Computed values

According to PBEsol, interstitial N at the 1/2⟨110⟩ 60° dislocation in Au [Fm-3m] (Burgers vector 1/2⟨110⟩, line along ⟨110⟩, glide plane (111), one defect per 8.7 Å of line) has a N nearest-neighbour distance in bulk of 2.04 Å and a q_Löwdin(N), bulk of -1.02 e.